When a single Sb adatom on hydroxylated monoclinic HfO2(-111), with 2.3 terminal OH and 2.3 bridging OH per nm² (adsorption only, no surface reaction) is calculated with r2SCAN+rVV10 (remark: this method missed its lab check), the binding energy against the free atom (positive if bound) is 0.89 eV.
When the band of the bend of OH bonded to Hf and Si (one mode per cell) at the reacting site after the step Hf-O-H* + ZnEt2 → Hf-O-ZnEt* + C2H6 (earlier: HfCl4 binds at O-H and loses Cl as HCl, then H2O replaces the grafted group's Cl with OH, releasing HCl (three times)) on α-cristobalite SiO2(101) with 4.9 single silanols per nm² (1.6 nm² cell) is calculated with r2SCAN+rVV10 (remark: the product may have lower forms), the share of the named motion in the band is 66 %.